{"compound": "Cd₅Se₄Te", "space_group": "I-4, tetragonal", "system": "(100)-oriented surface, 19.5 Å film", "method": "HSE06", "avg. NN distance rNN [angstrom]": 2.614, "extent of the slab's atomic coordinates along the surface normal [angstrom]": 19.26, "shortest interatomic distance d_min [angstrom]": 2.444}
{"compound": "ScPdP", "space_group": "P-62m", "system": "(10-10) surface, 5.7 Å film", "method": "r²SCAN", "avg. NN distance rNN [angstrom]": 2.543, "extent of the slab's atomic coordinates along the surface normal [angstrom]": 4.340, "shortest interatomic distance d_min [angstrom]": 2.499}
{"compound": "SrPdP", "space_group": "P6₃/mmc, hexagonal", "system": "(11-20)-oriented surface, 8.2 Å film", "method": "r²SCAN", "avg. NN distance rNN [angstrom]": 2.592, "extent of the slab's atomic coordinates along the surface normal [angstrom]": 6.192, "shortest interatomic distance d_min [angstrom]": 2.317}
{"compound": "CmCl3", "space_group": "P63/m", "system": "(10-10) surface, 12.7 Å film", "method": "PBEsol", "avg. NN distance rNN [angstrom]": 2.815, "extent of the slab's atomic coordinates along the surface normal [angstrom]": 11.61, "shortest interatomic distance d_min [angstrom]": 2.761}
{"compound": "PtBi2", "space_group": "Pnnm", "system": "(110) surface, 8.6 Å film", "method": "r²SCAN", "avg. NN distance rNN [angstrom]": 2.755, "extent of the slab's atomic coordinates along the surface normal [angstrom]": 7.852, "shortest interatomic distance d_min [angstrom]": 2.700}
{"compound": "Zr4Se3Te5", "space_group": "Pm", "system": "sheet, 2 layers", "method": "r²SCAN+D3(BJ)", "avg. NN distance rNN [angstrom]": 2.774, "geometric thickness (center to center of the outermost atoms) [angstrom]": 10.26, "average interlayer spacing [angstrom]": 6.598}
{"compound": "Ti₂CAs", "space_group": "R-3m, rhombohedral", "system": "(11-20)-oriented surface, 7.9 Å film", "method": "r²SCAN", "avg. NN distance rNN [angstrom]": 2.214, "extent of the slab's atomic coordinates along the surface normal [angstrom]": 7.285, "shortest interatomic distance d_min [angstrom]": 2.041}
{"compound": "NaCdAs", "space_group": "Pnma, orthorhombic", "system": "(001)-oriented surface, 12.0 Å film", "method": "r²SCAN", "avg. NN distance rNN [angstrom]": 2.773, "extent of the slab's atomic coordinates along the surface normal [angstrom]": 10.90, "shortest interatomic distance d_min [angstrom]": 2.613}
{"compound": "GaAl₃As₂Sb₂", "space_group": "P3m1, trigonal", "system": "(11-20)-oriented surface, 8.3 Å film", "method": "HSE06", "avg. NN distance rNN [angstrom]": 2.488, "extent of the slab's atomic coordinates along the surface normal [angstrom]": 7.174, "shortest interatomic distance d_min [angstrom]": 2.408}
{"compound": "Hf₃Co₂Zn₃", "space_group": "P-62m, hexagonal", "system": "(10-10)-oriented surface, 5.8 Å film", "method": "r²SCAN", "avg. NN distance rNN [angstrom]": 2.533, "extent of the slab's atomic coordinates along the surface normal [angstrom]": 4.448, "shortest interatomic distance d_min [angstrom]": 2.457}
{"compound": "MoAl", "space_group": "P4/nmm, tetragonal", "system": "(100)-oriented surface, 4.8 Å film", "method": "r²SCAN", "avg. NN distance rNN [angstrom]": 2.613, "extent of the slab's atomic coordinates along the surface normal [angstrom]": 3.412, "shortest interatomic distance d_min [angstrom]": 2.535}
{"compound": "CaNi₂Ga", "space_group": "P6₃/mmc, hexagonal", "system": "(10-10)-oriented surface, 10.6 Å film", "method": "r²SCAN", "avg. NN distance rNN [angstrom]": 2.463, "extent of the slab's atomic coordinates along the surface normal [angstrom]": 9.156, "shortest interatomic distance d_min [angstrom]": 2.317}
{"compound": "HfZrSnS₆", "space_group": "R3, rhombohedral", "system": "nanosheet, 3 layers", "method": "HSE06+D3", "avg. NN distance rNN [angstrom]": 2.547, "geometric thickness (center to center of the outermost atoms) [angstrom]": 15.15, "average interlayer spacing [angstrom]": 6.126}
{"compound": "V8Pt", "space_group": "I4/mmm", "system": "(101) surface, 11.4 Å film", "method": "r²SCAN", "avg. NN distance rNN [angstrom]": 2.473, "extent of the slab's atomic coordinates along the surface normal [angstrom]": 10.13, "shortest interatomic distance d_min [angstrom]": 2.355}
{"compound": "NbMnRuIr", "space_group": "F-43m, cubic", "system": "(110)-oriented surface, 6.5 Å film", "method": "PBEsol", "avg. NN distance rNN [angstrom]": 2.593, "extent of the slab's atomic coordinates along the surface normal [angstrom]": 4.635, "shortest interatomic distance d_min [angstrom]": 2.514}
{"compound": "BaMg₂Si₂", "space_group": "I4/mmm, tetragonal", "system": "(100)-oriented surface, 13.8 Å film", "method": "r²SCAN", "avg. NN distance rNN [angstrom]": 2.740, "extent of the slab's atomic coordinates along the surface normal [angstrom]": 11.68, "shortest interatomic distance d_min [angstrom]": 2.395}
{"compound": "Sc₃Zn₂Ga", "space_group": "P-3m1, trigonal", "system": "(11-20)-oriented surface, 7.0 Å film", "method": "r²SCAN", "avg. NN distance rNN [angstrom]": 2.840, "extent of the slab's atomic coordinates along the surface normal [angstrom]": 4.853, "shortest interatomic distance d_min [angstrom]": 2.808}
{"compound": "CaB₂C₂", "space_group": "I4/mcm, tetragonal", "system": "(100)-oriented surface, 10.7 Å film", "method": "HSE06", "avg. NN distance rNN [angstrom]": 1.706, "extent of the slab's atomic coordinates along the surface normal [angstrom]": 9.633, "shortest interatomic distance d_min [angstrom]": 1.411}
{"compound": "Rb2NaRhF6", "space_group": "Fm-3m", "system": "(110) surface, 12.0 Å film", "method": "HSE06", "avg. NN distance rNN [angstrom]": 2.176, "extent of the slab's atomic coordinates along the surface normal [angstrom]": 11.59, "shortest interatomic distance d_min [angstrom]": 1.937}
{"compound": "Ga₃Al₂P₅", "space_group": "Imm2, orthorhombic", "system": "(100)-oriented surface, 5.8 Å film", "method": "HSE06", "avg. NN distance rNN [angstrom]": 2.338, "extent of the slab's atomic coordinates along the surface normal [angstrom]": 4.257, "shortest interatomic distance d_min [angstrom]": 2.317}
{"compound": "RuPt₂Al₄", "space_group": "R-3m, rhombohedral", "system": "(10-11)-oriented surface, 10.8 Å film", "method": "r²SCAN", "avg. NN distance rNN [angstrom]": 2.495, "extent of the slab's atomic coordinates along the surface normal [angstrom]": 9.634, "shortest interatomic distance d_min [angstrom]": 2.448}
{"compound": "Zr₂SbP", "space_group": "P6₃/mmc, hexagonal", "system": "(11-20)-oriented surface, 9.5 Å film", "method": "r²SCAN", "avg. NN distance rNN [angstrom]": 2.618, "extent of the slab's atomic coordinates along the surface normal [angstrom]": 8.226, "shortest interatomic distance d_min [angstrom]": 2.490}
{"compound": "HgZn₃STe₃", "space_group": "P3m1, trigonal", "system": "(11-20)-oriented surface, 6.4 Å film", "method": "r²SCAN", "avg. NN distance rNN [angstrom]": 2.505, "extent of the slab's atomic coordinates along the surface normal [angstrom]": 5.128, "shortest interatomic distance d_min [angstrom]": 2.254}
{"compound": "WMoAl2N4", "space_group": "P3m1", "system": "(11-20) surface, 6.0 Å film", "method": "r²SCAN", "avg. NN distance rNN [angstrom]": 1.867, "extent of the slab's atomic coordinates along the surface normal [angstrom]": 5.520, "shortest interatomic distance d_min [angstrom]": 1.785}
{"compound": "Ti4CoCu3", "space_group": "I4mm", "system": "(100) surface, 6.4 Å film", "method": "r²SCAN", "avg. NN distance rNN [angstrom]": 2.447, "extent of the slab's atomic coordinates along the surface normal [angstrom]": 4.335, "shortest interatomic distance d_min [angstrom]": 2.280}
{"compound": "NbPtAu", "space_group": "Cmcm, orthorhombic", "system": "(001)-oriented surface, 9.2 Å film", "method": "r²SCAN", "avg. NN distance rNN [angstrom]": 2.759, "extent of the slab's atomic coordinates along the surface normal [angstrom]": 7.552, "shortest interatomic distance d_min [angstrom]": 2.723}
{"compound": "Cr₂Al₃", "space_group": "P4₁32, cubic", "system": "(001)-oriented surface, 12.9 Å film", "method": "r²SCAN", "remark": "doubtful", "avg. NN distance rNN [angstrom]": 2.566, "extent of the slab's atomic coordinates along the surface normal [angstrom]": 12.95, "shortest interatomic distance d_min [angstrom]": 2.397}
{"compound": "tetragonal antiperovskite Cr₃NAs", "system": "(100)-oriented surface, 7.9 Å film", "method": "r²SCAN", "remark": "doubtful", "avg. NN distance rNN [angstrom]": 2.037, "extent of the slab's atomic coordinates along the surface normal [angstrom]": 7.420, "shortest interatomic distance d_min [angstrom]": 1.864}
{"compound": "Pd₆Cu₅Ge", "system": "(010) slab, about 13 Å thick (on the ordered crystal's own axes), with Pt for the outermost Cu", "method": "PBEsol", "avg. NN distance rNN [angstrom]": 2.546, "geometric thickness (center to center of the outermost atoms) [angstrom]": 11.09, "nearest-neighbor distance between a substituted site and the rest of the film [angstrom]": 2.580}
{"compound": "Pb₄SnS₃Se₂", "space_group": "Cm, monoclinic", "system": "(010)-oriented surface, 6.3 Å film", "method": "HSE06", "avg. NN distance rNN [angstrom]": 2.647, "extent of the slab's atomic coordinates along the surface normal [angstrom]": 4.251, "shortest interatomic distance d_min [angstrom]": 2.382}
{"compound": "Th₂Pd₂In", "space_group": "P4/mbm, tetragonal", "system": "(100)-oriented surface, 3.9 Å film", "method": "r²SCAN", "avg. NN distance rNN [angstrom]": 2.840, "extent of the slab's atomic coordinates along the surface normal [angstrom]": 2.060, "shortest interatomic distance d_min [angstrom]": 2.805}
{"compound": "NiWP2", "space_group": "P63/mmc", "system": "(10-10) surface, 14.4 Å film", "method": "r²SCAN", "avg. NN distance rNN [angstrom]": 2.313, "extent of the slab's atomic coordinates along the surface normal [angstrom]": 13.61, "shortest interatomic distance d_min [angstrom]": 2.205}